Calculated properties

According to ωB97M-V//ωB97X-D3(BJ), the gas-phase dissociative electron attachment e⁻ + FSO3H → HOSFO + O⁻ (parent molecule: fluorosulfonic acid) (remark: not checked against measurements) has a thermochemical threshold at 0 K of 2.79 eV.

At the PBE0-D3(BJ)//ωB97X-D3(BJ) level, the reaction VO2F(g) + e⁻ → VOF⁺(g) + O(g) + 2e⁻ (remark: not checked against measurements) shows a thermochemical threshold at 0 K of 14.03 eV.

According to rev-vdW-DF2, MoCl* → Mo* + Cl* on B-precovered Mo(110) (23.2 B/nm²) (cell cross-section 1.12 nm^2) has a r(Mo···Cl) of the scissile bond in the transition structure of 2.73 Å, a magnitude of the TS imaginary frequency with the slab atoms held fixed of 59 cm⁻¹, a net Bader charge on the adsorbate in the activated complex of 0.41 e and a ZPE correction to the forward barrier of -0.01 eV.

According to r2SCAN+rVV10, wurtzite GaN doped with 16.7% Y on the cation sites ((0001) film, equibiaxial strain +1%, one SQS realization, cell contents Ga40Y8N48) has an effective coordination of Ga atoms of 4.0, a mean bond length around Ga of 1.967 Å, an effective coordination of Y atoms of 4.0, a mean bond length around Y of 2.225 Å, an effective coordination of N atoms of 3.8 and a mean bond length around N of 1.987 Å.

According to r2SCAN-D4//ωB97X-D3(BJ), gaseous BH2(AsH3) (name: (arsine)dihydridoboron) (remark: not checked against measurements) has a vertical detachment energy of the isomerized anion of 3.15 eV.

According to r2SCAN-D4/SMD//B3LYP-D4, the aqueous cleavage of the Si-N bond of Si(OH)2-NH in the ring Si(OH)2NH(SiH2NH)2 (a cluster model of silicon nitride) by H3PO4 (3 further explicit waters, etchant at 1 mol/L, associative path) (remark: this method missed its lab check; ωB97M-V's Si-N barriers are far below those from measured etch rates) has a free energy of activation ΔG_act (25 °C, max. rise from reactants or any prior minimum) of 25.2 kJ/mol and a common logarithm of the transition-state theory (TST) rate per bond per second in 1 molar etchant at 25 °C of 8.4.

According to scalar-relativistic r2SCAN, an isolated Be⁰–Sr⁰ atom pair (lowest-energy state found, separate α and β spatial orbitals) has an expectation value of the S² operator with the atoms 0.8 Å apart of 2.02, an expectation value of the S² operator with the atoms 0.9 Å apart of 2.02, an expectation value of the S² operator with the atoms 1 Å apart of 2.03, an expectation value of the S² operator with the atoms 1.1 Å apart of 2.05, an expectation value of the S² operator with the atoms 1.2 Å apart of 2.07 and an expectation value of the S² operator with the atoms 1.3 Å apart of 2.13.

According to r2SCAN+rVV10, the band of the torsion of OH bonded to Sn (3 modes per cell) on hydroxylated rutile SnO2(110), with 4.7 terminal OH and 4.7 bridging OH per nm² (1.3 nm² cell) (remark: not checked against measurements) has a surface-normal component of the infrared intensity per cell of 24 km/mol.

At the HSE06 (partly with r2SCAN force constants) + T-matrix and Boltzmann transport level, Ca on In's site in bixbyite In2O3 (space group Ia-3) (C2-symmetric In site, charge -1, no free-carrier scattering) (remark: the same calculation in r2SCAN missed its lab check on dopants that give free carriers; the defect's scattering is probably a little low) shows a 300 K lattice thermal conductivity at a defect density of 1E17 cm-3 of 12.8 W/mK, a κ_L at room temperature with 1 × 10¹⁸ defects/cm³ of 12.8 W/mK, a lattice thermal conductivity κ_l (300 K, 1e19 defects/cm³) of 12.7 W/mK, a lattice thermal conductivity at room temperature for a defect concentration of 1 × 10²⁰ cm⁻³ of 12.3 W/mK and a phononic thermal conductivity at room temperature with 1 × 10²¹ defects per cubic centimetre of 9.89 W/mK.

According to optB88-vdW//rev-vdW-DF2, Al(CH3)3 adsorbed on Al/Ni-terminated NiAl(110) precovered with 1.2 iPr-amd per nm² (1.64 nm² cell, iPr-amd: N,N'-diisopropylacetamidinate) (remark: the same calculation in rev-vdW-DF2 missed its lab check on clean surfaces; the clean surface's cell may differ in width) has a change in adsorption energy relative to the clean surface (positive = weaker binding) of 0.32 eV.

At the harmonic transition-state theory on rev-vdW-DF2 level, CHCH2CHC* → CCH2CHC* + H* on Ir(211) (remark: this method missed its lab check on barriers) shows a log₁₀ of the forward rate constant k_f (s⁻¹) at 200 °C of 11.3, a log₁₀ of the forward rate constant k_f (s⁻¹) at 300 °C of 11.6, a log₁₀ of the forward rate constant k_f (s⁻¹) at 400 °C of 11.9 and a log10 of the reverse reaction rate per site in s⁻¹ at unit coverages and 300 °C of 5.1.

According to r2SCAN+rVV10//rev-vdW-DF2, the dissociation of NH2NH* into NH2* and NH* on Mo/N-terminated β-Mo2N(001) (remark: the same calculation in rev-vdW-DF2 missed its lab check) has an activation energy from the adsorbed reactant of 0.67 eV.